First-principles data

* InSbSe2 (space group #15): MACE-MPA-0 (machine-learned potential) lowest q = 0 optical phonon frequency ν_opt (minus sign if imaginary) -132.3 cm-1
* CuAu5In2 (space group Pmm2), +2% biaxial strain in the (010) plane, other dimensions held: WC (remark: doubtful: the k-mesh, or the interpolation on it, may be too coarse) electronic density of states near the Fermi level (within about 0.2 eV) 0.322 states/eV per atom
* AgC2KN2 (space group #166), -3% strain along [1-100], no Poisson relaxation: AM05 (remark: doubtful) electron effective mass 0.82 m_e
* ordered W0.5Mo0.5O3, sheet, under an in-plane biaxial strain of +1%: SCAN (remark: doubtful) ionization energy 9.18 eV
* In2Ga7 (space group P-31m): r2SCAN density ρ 6.529 g/cm^3, average nearest-neighbor distance ⟨dNN⟩ 2.759 Å, cell length a 5.816 Å, lattice parameter c 6.233 Å, mean bond length between the Ga site and its 12 nearest neighbours 3.090 Å
* MgCd3Te4 (space group Pm-3m): HSE06 volume 27.6 Å³ per atom
* MgPbSeTe (space group #25), keeping the MgHgSeTe lattice: PBEsol average nearest-neighbor distance ⟨dNN⟩ 2.601 Å, mean bond length between the Pb site and its 4 nearest neighbours 2.884 Å
* MnFeAu4Ga2 (space group P4/mmm): r2SCAN (remark: without LO-TO splitting) highest Γ-point phonon frequency 187 cm-1